Computed values

When trigonal InGa₃S₄ in P3m1 is calculated with GLLB-SC, the calculated E_g is 2.16 eV.

We ran vdW-DF on orthorhombic IrCo₄Al₇ in Pmmm and found that its density of states N(E) averaged over approximately E_F ± 0.4 eV is 0.619 states/eV per atom.

When In2GaAs3 in I-4m2 (on the lattice of In2GaP3) is calculated with PET-OMat-S (machine-learned potential), the compression modulus is 89 GPa.

When LaLuO3 in P63/mmc is calculated with DFT-PBE, the electron effective mass m* is 0.44 m_0.